Computed values

Sc2GeTe (R-3m) | DFT-PBEsol | phonon-limited resistivity at 300 K: 19.6 μΩ cm